Computed values

Task: estimate the r²SCAN+rVV10 result for a wurtzite-phase Al0.86B0.14N(0001) layer between two platinum (111) contacts held at the same potential (8 cation planes thick, ordered alloy with zigzag chains of the rarer cation, fcc Pt strained to fit the film, abrupt single-domain model) (remark: not checked against measurements).
Answer: lowest eigenvalue of the in-plane strain tensor of the electrode matched to the film (tension positive) -4.0 % and upper principal value of the electrode's lattice-mismatch strain when fitted to the film (positive if stretched) -3.7 %

Q: What does r²SCAN+rVV10 give for an orthorhombic (Pca2_1) Hf0.5Zr0.5O2(001) ferroelectric capacitor with V(111) electrodes at zero bias (8 cation planes thick, ordered alloy, bcc V strained to fit the film, abrupt single-domain model, polarization counted from cubic fluorite) (remark: not checked against measurements)?
A: The lowest eigenvalue of the in-plane strain tensor of the electrode matched to the film (tension positive) is -1.3 % and the upper principal value of the electrode's lattice-mismatch strain when fitted to the film (positive if stretched) is 4.4 %.

Task: estimate the r²SCAN+rVV10 result for a shorted capacitor of polar (Pca21) Hf0.5Zr0.5O2 (001) between Ti-ended TiN(111) electrodes (8 cation planes thick, ordered alloy, at +1% biaxial strain, rock-salt TiN strained to fit the film, abrupt single-domain model, polarization counted from cubic fluorite) (remark: not checked against measurements).
Answer: lowest eigenvalue of the in-plane strain tensor of the electrode matched to the film (tension positive) 2.2 % and upper principal value of the electrode's lattice-mismatch strain when fitted to the film (positive if stretched) 2.5 %

Q: What does r²SCAN+rVV10 give for a shorted capacitor of wurtzite Zn0.67Mg0.33O (0001) between Zr-ended ZrN(111) electrodes (8 cation planes thick, ordered alloy with zigzag chains of the rarer cation, rock-salt ZrN strained to fit the film, single domain) (remark: not checked against measurements)?
A: The lowest eigenvalue of the in-plane strain tensor of the electrode matched to the film (tension positive) is 0.0 % and the upper principal value of the electrode's lattice-mismatch strain when fitted to the film (positive if stretched) is 0.1 %.

Q: What does r²SCAN+rVV10 give for a shorted capacitor of tetragonal (P42/nmc) Hf0.5Zr0.5O2 (100) between Ir(110) electrodes (8 cation planes thick, ordered alloy, clamped to the polar phase's lattice, pseudocubic indices, fourfold axis in the plane along the polar phase's long axis, fcc Ir strained to fit the film, abrupt single-domain model) (remark: not checked against measurements)?
A: The lowest eigenvalue of the in-plane strain tensor of the electrode matched to the film (tension positive) is -3.6 % and the upper principal value of the electrode's lattice-mismatch strain when fitted to the film (positive if stretched) is -1.8 %.